Computed values

At the r²SCAN level, an O atom (bonded to 3 In and 1 Ga; to 2 In and 1 Ga without the defect; 3.25 Å from the defect) at an O vacancy (charge +2; the missing O was bonded to 1 In, 1 Ga and 1 Zn; nearest metals In at 2.2 Å, Zn at 2.7 Å, Ga at 2.8 Å, Zn at 3.0 Å and Zn at 3.2 Å) in InGaZnO4 in a low-density amorphous state at 5.24 g/cm³ (remark: not checked against measurements; a learned potential made the glass; without the cell's charged background, about 0.2 eV higher per unit of positive charge; with the core hole its sign may differ) shows an initial-state chemical shift of the O 1s binding energy from its mean in the defect-free film of 0.94 eV and a ΔEB(O 1s, initial state) with respect to the same site in the defect-free cell of 0.27 eV.